Simulation summary

When a neutral V$_{\mathrm{Sr}}$ center in Ni$_{2}$SrGe in P6$_{3}$/mmc (32-atom supercell, referenced to the pure elements) is calculated with MACE-MPA-0 (machine-learned potential), the formation energy is 2.63 eV.
We ran MS1 on a neutral V$_{\mathrm{As}}$ center in NiTiBaAs$_{2}$ in I$\bar{4}$m2 (25-atom supercell, referenced to the pure elements) (remark: doubtful: it includes the strain energy of another functional's geometry) and found that its formation energy is 3.44 eV.
When a neutral Co-on-Ga antisite in TaRuCoGa in F-43m (32-atom cell, from the pure elements) is calculated with PBEsol (remark: doubtful), the formation energy is 1.30 eV.
When a neutral Hf$_{\mathrm{i}}$ center in TaZrHfS$_{6}$ in P312 (27-atom supercell, referenced to the pure elements) is calculated with r2SCAN+D3(BJ), the formation energy is -2.12 eV.
When a neutral V$_{\mathrm{N}}$ center (site 1 of 6) in Al$_{2}$InB$_{3}$N$_{6}$ in Cm (36-atom supercell, referenced to the pure elements) is calculated with WC (remark: doubtful: it includes the strain energy of another functional's geometry), the formation energy is 3.60 eV.
When a neutral Rb vacancy in RbTlClBr in P4/mmm (32-atom cell, from the pure elements) is calculated with PBEsol, the formation energy is 4.04 eV.
We ran HSE06 on a neutral V$_{\mathrm{Te}}$ center in Nb$_{5}$Te in Cmmm (24-atom supercell, Nb-rich conditions) (remark: doubtful: it includes the strain energy of another functional's geometry) and found that its formation energy is 3.20 eV.
We ran r2SCAN+SOC on a neutral Cu interstitial in Co2AgCu2Al5 in Cm (30-atom cell, from the pure elements) (remark: doubtful: it includes the strain energy of another functional's geometry) and found that its formation energy is -0.08 eV.